Simulation summary

| Crystal | Case | Method | Remark | Result |
|---|---|---|---|---|
| O_i defect in amorphous In-Ga-Zn oxide, cation ratio In:Ga:Zn = 10:1:1 | at a site where it rests at charge 0 as a peroxide ion, with O bonded to Ga at 1.86 Å, In at 2.40 Å, and O bonded to Zn at 2.19 Å, In at 2.20 Å, In at 2.22 Å | r²SCAN | a learned potential made the glass; not checked against measurements, and a related check on crystals missed; one site in one model | ε(0/-2) − Ev 0.42 eV |
| amorphous InGaZnO4 | O atom (bonded to 1 Ga and 3 Zn; 3.32 Å from the defect) at an O vacancy (charge +2; the missing O was bonded to 1 In, 2 Ga and 1 Zn; nearest metals In at 2.3 Å, Zn at 2.3 Å, Ga at 2.4 Å, Ga at 2.7 Å and Ga at 2.9 Å) | LAK on r2SCAN geometries | such values missed their lab check; a learned potential made the glass; includes a lasting rearrangement of the glass | electric quadrupole coupling constant C_Q of the O-17 nucleus -3.66 MHz |